r2SCAN gives KSH (P2_1/m) an electronic permittivity by r2SCAN of 2.75.
r2SCAN gives La2CdS2I4 (R-3m) an electronic permittivity by r2SCAN of 4.79.
r2SCAN predicts that KSnI3 (Pnma) has an electronic permittivity by r2SCAN of 5.79.
r2SCAN predicts that Zn4Te3S (I-42m) has an electronic permittivity by r2SCAN of 7.35.
r2SCAN predicts that NaF2(BF4) (P-1) has an electronic permittivity by r2SCAN of 1.74.
r2SCAN gives Be3P4O13 (P1) an electronic permittivity by r2SCAN of 2.33.
r2SCAN predicts that defect chalcopyrite CdIn2Te4 (I-4) has an electronic permittivity by r2SCAN of 8.46.
r2SCAN gives Ge2SiO6 (C2) an electronic permittivity by r2SCAN of 2.73.
r2SCAN predicts that Cs3GaPb4 (Cmc2_1) has an electronic permittivity by r2SCAN of 7.04.
r2SCAN gives PbLuCuS3 (Cmcm) an electronic permittivity by r2SCAN of 9.03.
r2SCAN gives Rb5Lu(O2)4 (I-4) an electronic permittivity by r2SCAN of 2.60.
r2SCAN predicts that CsAgCl2 (Cccm) has an electronic permittivity by r2SCAN of 2.87.
r2SCAN predicts that K2AgH3 (Cmce) has an electronic permittivity by r2SCAN of 3.59.
r2SCAN predicts that KNbWO6 (P4_1) has an electronic permittivity by r2SCAN of 4.25.
r2SCAN predicts that HfZrSe2S2 (P3m1) has an electronic permittivity by r2SCAN of 9.11.
r2SCAN gives CsGeCl3 (Cmc2_1) an electronic permittivity by r2SCAN of 2.78.